Q: What does optB88-vdW on rev-vdW-DF2 geometries give for an ordered monolayer of the carboxylic acid C9H18O2 (R-COOH → RCOO* + H*, R = octyl, H* on a surface anion) on clean h-La<sub>2</sub>O<sub>3</sub>(0001) surface (2.99 molecules per nm², 2 per cell) (remark: not checked against measurements; includes a rearrangement of the surface)?
A: The monolayer formation energy per molecule from the uncoated substrate and the vapor (negative values favorable) is -2.76 eV.

Task: estimate the rev-vdW-DF2 result for an ordered monolayer of the phosphonic acid C12H27O3P (R-PO(OH)2 → RPO3H* + H*, R = dodecyl, H* on a surface anion) on bare tetragonal SrTiO3(001), SrO-ended (2.2 molecules per nm², 2 per cell) (remark: not checked against measurements; protons moved, so the layer isn't quite the equation's product; includes a rearrangement of the surface).
Answer: monolayer formation energy per molecule from the uncoated substrate and the vapor (negative values favorable) -4.17 eV and SAM formation energy per area vs the unfunctionalized surface and gas-phase precursor (favorable when negative) -9.2 eV/nm²

Q: What does BEEF-vdW on rev-vdW-DF2 geometries give for an ordered monolayer of the phosphonic acid C11H26NO3P (R-PO(OH)2 → RPO3H* + ½ H2, R = 11-aminoundecyl) on clean Ir(111) (4.49 molecules per nm², 2 per cell) (remark: not checked against measurements; a thicker slab probably binds a little more strongly)?
A: The monolayer formation energy per molecule from the uncoated substrate and the vapor (negative values favorable) is -1.54 eV.

Q: What does BEEF-vdW on rev-vdW-DF2 geometries give for an ordered monolayer of the thiol C12H23F3S (R-SH → RS* + H*, R = 12,12,12-trifluorododecyl, H* on a surface anion) on unfunctionalized GaN(10-10) (4.06 molecules per nm², 2 per cell) (remark: not checked against measurements)?
A: The monolayer formation energy per molecule from the uncoated substrate and the vapor (negative values favorable) is -3.19 eV.

Q: What does BEEF-vdW on rev-vdW-DF2 geometries give for an ordered monolayer of the sulfonic acid C4H10O3S (R-SO3H → RSO3* + H*, R = butyl, H* on a surface anion) on bare monoclinic ZrO2(001) (2.48 molecules per nm², 2 per cell) (remark: not checked against measurements; the surface may rebuild to a lower form; includes a rearrangement of the surface)?
A: The monolayer formation energy per molecule from the uncoated substrate and the vapor (negative values favorable) is -2.40 eV.

Task: estimate the r2SCAN+rVV10 on rev-vdW-DF2 geometries result for an ordered monolayer of the alcohol C10H5F17O (R-OH → RO* + H*, R = 1H,1H,2H,2H-perfluorodecyl, H* on a surface anion) on unpassivated (110) face of rutile-structured GeO<sub>2</sub> (3.74 molecules per nm², 2 per cell) (remark: not checked against measurements; sensitive to the slab's thickness; protons moved, so the layer isn't quite the equation's product).
Answer: monolayer formation energy per molecule from the uncoated substrate and the vapor (negative values favorable) -2.42 eV

Task: estimate the r2SCAN+rVV10 on rev-vdW-DF2 geometries result for an ordered monolayer of the phosphonic acid C12H27O3P (R-PO(OH)2 → RPO3H* + H*, R = dodecyl, H* on a surface anion) on bare RuO2(110) (2.55 molecules per nm², 1 per cell) (remark: not checked against measurements; r2SCAN+rVV10's magnetism here may be an artefact; without spin, though the layer may be magnetic).
Answer: monolayer formation energy per molecule from the uncoated substrate and the vapor (negative values favorable) -4.70 eV

Task: estimate the rev-vdW-DF2 result for an ordered monolayer of the thiol C11H25NS (R-SH → RS* + ½ H2, R = 11-aminoundecyl) on clean Cu(100) (3.94 molecules per nm², 1 per cell) (remark: not checked against measurements; without the metal adatoms that real thiolates bind).
Answer: monolayer formation energy per molecule from the uncoated substrate and the vapor (negative values favorable) -2.40 eV and SAM formation energy per area vs the unfunctionalized surface and gas-phase precursor (favorable when negative) -9.5 eV/nm²

Task: estimate the r2SCAN+rVV10 on rev-vdW-DF2 geometries result for an ordered monolayer of the amine C12H27N (R-NH2 → RNH2*, R = dodecyl) on clean Rh(111) (5.36 molecules per nm², 1 per cell) (remark: not checked against measurements).
Answer: monolayer formation energy per molecule from the uncoated substrate and the vapor (negative values favorable) -1.97 eV and Φ<sub>bare</sub> 5.25 eV

Q: What does BEEF-vdW on rev-vdW-DF2 geometries give for an ordered monolayer of the carboxylic acid C7HF5O2 (R-COOH → RCOO* + ½ H2, R = pentafluorophenyl) on clean W(110) (3.54 molecules per nm², 2 per cell) (remark: not checked against measurements; a carboxylate has bent over, and binds through its carbon too)?
A: The monolayer formation energy per molecule from the uncoated substrate and the vapor (negative values favorable) is -2.21 eV.

Q: What does r2SCAN+rVV10 on rev-vdW-DF2 geometries give for an ordered monolayer of the thiol C6HF5S (R-SH → RS* + ½ H2, R = pentafluorophenyl) on clean Ta(110) (3.26 molecules per nm², 2 per cell) (remark: not checked against measurements; a ring has leant over, and binds through its carbons)?
A: The monolayer formation energy per molecule from the uncoated substrate and the vapor (negative values favorable) is -3.86 eV.

Q: What does rev-vdW-DF2 give for an ordered monolayer of the phosphonic acid C4H11O3P (R-PO(OH)2 → RPO3* + H2, R = butyl) on clean Pt(111) (4.28 molecules per nm², 2 per cell) (remark: not checked against measurements)?
A: The monolayer formation energy per molecule from the uncoated substrate and the vapor (negative values favorable) is -0.12 eV, the SAM formation energy per area vs the unfunctionalized surface and gas-phase precursor (favorable when negative) is -0.5 eV/nm² and the Φ<sub>bare</sub> is 5.99 eV.

Task: estimate the BEEF-vdW on rev-vdW-DF2 geometries result for an ordered monolayer of the amine C4H11N (R-NH2 → RNH2*, R = butyl) on unfunctionalized TiC(100) (5.36 molecules per nm², 1 per cell) (remark: not checked against measurements).
Answer: monolayer formation energy per molecule from the uncoated substrate and the vapor (negative values favorable) -0.71 eV and Φ<sub>bare</sub> 4.64 eV

Q: What does rev-vdW-DF2 give for an ordered monolayer of the thiol C11H25NS (R-SH → RS* + ½ H2, R = 11-aminoundecyl) on clean Al(111) (3.63 molecules per nm², 1 per cell) (remark: not checked against measurements; a thicker slab binds a little more weakly)?
A: The monolayer formation energy per molecule from the uncoated substrate and the vapor (negative values favorable) is -2.21 eV and the SAM formation energy per area vs the unfunctionalized surface and gas-phase precursor (favorable when negative) is -8.0 eV/nm².

Task: estimate the r2SCAN+rVV10 on rev-vdW-DF2 geometries result for an ordered monolayer of the phosphonic acid C12H27O3P (R-PO(OH)2 → RPO3H* + H*, R = dodecyl, H* on a surface anion) on bare β-Ga<sub>2</sub>O<sub>3</sub>(010) (2.91 molecules per nm², 2 per cell) (remark: not checked against measurements; the uncoated surface has a lower, rebuilt form; protons moved, so the layer isn't quite the equation's product; includes a rearrangement of the surface).
Answer: monolayer formation energy per molecule from the uncoated substrate and the vapor (negative values favorable) -5.10 eV

Task: estimate the rev-vdW-DF2 result for an ordered monolayer of the alcohol C8H18O (R-OH → RO* + ½ H2, R = octyl) on unfunctionalized NiAl(110) (3.46 molecules per nm², 2 per cell) (remark: not checked against measurements).
Answer: monolayer formation energy per molecule from the uncoated substrate and the vapor (negative values favorable) -1.49 eV, SAM formation energy per area vs the unfunctionalized surface and gas-phase precursor (favorable when negative) -5.2 eV/nm² and Φ<sub>bare</sub> 4.89 eV